DFT results

Formula	Case	Theory	Remark	Result
α-cristobalite SiO2(101) with 4.9 Si-H per nm²	etch step (*O)3SiH + HF(g) → (*O)3SiF + H2(g) (HF replacing H), supercell cross-section 1.63 nm²	r2SCAN+rVV10	-	zero-point energy term ΔZPE in the reaction barrier from the adsorbed state -0.09 eV; ZPE(TS) − ZPE(separated reactants) -0.02 eV; ZPE correction to E<sub>ads</sub> (before reaction) 0.07 eV; ΔE<sub>ZPE</sub> (separated reactants → separated products) -0.14 eV
ilmenite-type CaGeO3	stress-free, space group R-3	r2SCAN+rVV10	not checked against measurements; the ilmenite-type cell's phonons weren't tested	average bond length d<sub>av</sub> of Ca 2.312 Å; effective number of nearest neighbors around Ca 5.6; average bond length d<sub>av</sub> of Ge 1.918 Å; effective number of nearest neighbors around Ge 5.9
gas-phase reaction TiCl3(NMe2) → TiCl2(NMe2) + Cl	-	r2SCAN-D4//PBE0-D3(BJ)	-	bond dissociation enthalpy at 298 K 426.4 kJ/mol
amorphous In-Ga-Zn oxide (In:Ga:Zn = 1:3:2)	O atom (bonded to 2 In and 2 Ga; 3.36 Å from the defect) at interstitial H (charge -1; as H on metal; nearest metals Ga at 1.5 Å, Zn at 2.6 Å, Ga at 3.0 Å, Ga at 3.0 Å and Ga at 3.1 Å)	DFT-r2SCAN	not checked against measurements; a learned potential made the glass; usually not the lowest form at this charge; without the cell's charged background, about 0.2 eV higher per unit of positive charge; with the core hole its sign may differ	O 1s binding energy shift without final-state effects, relative to the O average in the defect-free film 0.02 eV; O 1s binding energy shift in the initial-state approximation, relative to the same atom without the defect -0.38 eV
bare ruthenium(0001)	full inhibitor layer of aniline (bound by aniline → C6H6N* + ½ H2), in-plane cell area 1.57 nm², areal density of 1.9 molecules/nm²	r2SCAN+rVV10	-	vacuum level relative to the Fermi level, E<sub>vac</sub> − E<sub>F</sub> 3.72 eV
O-site vacancy in a low-density amorphous InGaZnO<sub>4</sub> model (4.75 g/cm³)	N = 168 atoms, sample 5	r2SCAN + transition-state theory	a learned potential made the glass; not checked against measurements; corrected for the glass's own relaxation	log10 of the defect diffusion coefficient in cm²/s at 100 °C, with the Fermi level at the CBM and trapping at charge 0 -19.6; log10 of the defect diffusion coefficient in cm²/s at 200 °C, with the Fermi level at the CBM and trapping at charge 0 -15.6; log10 of the defect diffusion coefficient in cm²/s at 300 °C, with the Fermi level at the CBM and trapping at charge 0 -13.1; log10 of the defect diffusion coefficient in cm²/s at 400 °C, with the Fermi level at the CBM and trapping at charge 0 -11.3
Ag_3 on fully CH<sub>3</sub>-terminated Si(111) (one CH<sub>3</sub> on each top Si atom)	lowest-lying isomer found, unreacted with the support	rev-vdW-DF2	the same calculation in r2SCAN+rVV10 missed its lab check	per-atom dissociation energy of the supported cluster into isolated adatoms 0.88 eV; ΔE per atom relative to bulk metal 1.73 eV; energy released per atom on forming the adsorbed cluster from free gas-phase atoms (positive if exothermic) 1.04 eV
vacant O site near the boundary between non-crystalline HfO<sub>2</sub> and non-crystalline InGa<sub>3</sub>Zn<sub>2</sub>O<sub>8</sub>	5.5 Å into the amorphous HfO2 from interface 2, total charge 0, reaction: the O vacancy + H2 → 2 H on its cations	r2SCAN+rVV10	one path at one site in one model; the start was held apart, and is no minimum; the H2 is bound to the site; may include a change elsewhere in the stack; not checked against measurements	ΔE<sub>rxn</sub> -2.07 eV